Simulation summary

* Ba₄O₁₂PbSnZr₂ (space group I4/mmm), +1.12% [110]/[001] shear strain: HSEsol computed direct gap Eg,dir 2.651 eV
* In₂N₅Sc₂Y (space group Imm2): DFT (LDA) (remark: doubtful: it includes the strain energy of another functional's geometry) formation energy per atom -1.3 eV atom⁻¹